First-principles data

- WC-type CV: DFT-LDA DOS near EF (about ±0.2 eV) 1.189 states/eV per atom, mean carrier speed at the Fermi energy 2.361 10⁵ m/s, highest spin magnetic moment among all atomic sites 0.000 μ_B
- tetragonal NiPt5 in P4/mmm, AFM, alternating (001) planes: HISS DOS near EF (about ±0.4 eV) 0.460 states/eV per atom, spin polarization ratio near the Fermi energy -39.75 %, highest spin magnetic moment among all atomic sites 1.421 μ_B